First-principles data

LaC2BrO6 [C2/c] was studied in r2SCAN shifted to the HSE06 gap, where its refractive index in the long-wavelength limit equals 1.81, its clamped-ion dielectric permittivity ε(∞) equals 3.27, its refractive index at 589 nm equals 1.85, its long-wavelength birefringence equals 0.398, its optical anisotropy Δn (589 nm) equals 0.446 and its Abbe coefficient equals 30.
C₁₁H₉F₂N₅OS [P-1] was studied in r2SCAN+rVV10 shifted to the HSE06 gap, where its refractive index in the long-wavelength limit equals 1.95, its clamped-ion dielectric permittivity ε(∞) equals 3.79, its refractive index at 589 nm equals 2.19, its long-wavelength birefringence equals 0.812, its optical anisotropy Δn (589 nm) equals 1.239 and its direct-transition absorption onset at α = 1 × 10⁴ cm⁻¹ equals 2.59 eV.
Within r2SCAN shifted to the HSE06 gap + SOC, FrLiPo [P4/nmm] is found to have a refractive index in the long-wavelength limit of 2.41, a clamped-ion dielectric permittivity ε(∞) of 5.80, a refractive index at 589 nm of 2.68, a long-wavelength birefringence of 0.029, an optical anisotropy Δn (589 nm) of 0.040 and a direct-transition absorption onset at α = 1 × 10⁴ cm⁻¹ of 1.43 eV.
CsY(SeO3)2 [Pa-3] was studied in r2SCAN shifted to the HSE06 gap, where its refractive index in the long-wavelength limit equals 1.80, its clamped-ion dielectric permittivity ε(∞) equals 3.25, its refractive index at 589 nm equals 1.83, its Abbe coefficient equals 40, its direct-transition absorption onset at α = 1 × 10⁴ cm⁻¹ equals 5.64 eV and its theoretical E_onset − Eg equals 0.07 eV.
F₁₂MgSb₂ [P-1] was studied in r2SCAN+rVV10 shifted to the HSE06 gap, where its refractive index in the long-wavelength limit equals 1.46, its clamped-ion dielectric permittivity ε(∞) equals 2.13, its refractive index at 589 nm equals 1.47, its long-wavelength birefringence equals 0.007, its optical anisotropy Δn (589 nm) equals 0.007 and its Abbe coefficient equals 84.
Within r2SCAN+rVV10 shifted to the HSE06 gap, C₁₂H₂₀Cl₂N₂OPt [P-1] is found to have a refractive index in the long-wavelength limit of 1.77, a clamped-ion dielectric permittivity ε(∞) of 3.13, a refractive index at 589 nm of 1.81, a long-wavelength birefringence of 0.160, an optical anisotropy Δn (589 nm) of 0.179 and an Abbe coefficient of 29.
Bi₂O₃ [P1] was studied in r2SCAN shifted to the HSE06 gap, where its refractive index in the long-wavelength limit equals 2.40, its clamped-ion dielectric permittivity ε(∞) equals 5.75, its refractive index at 589 nm equals 2.55, its long-wavelength birefringence equals 0.070, its optical anisotropy Δn (589 nm) equals 0.108 and its direct-transition absorption onset at α = 1 × 10⁴ cm⁻¹ equals 2.68 eV. In the lab, Bi2O3 (α, P21/c) shows a refractive index of 2.43 (at 589 nm).
Cl₃OSc₂ [C2/m] was studied in r2SCAN+rVV10 shifted to the HSE06 gap, where its refractive index in the long-wavelength limit equals 2.52, its clamped-ion dielectric permittivity ε(∞) equals 6.35, its refractive index at 589 nm equals 2.32, its long-wavelength birefringence equals 0.054, its optical anisotropy Δn (589 nm) equals 2.085 and its direct-transition absorption onset at α = 1 × 10⁴ cm⁻¹ equals 1.45 eV.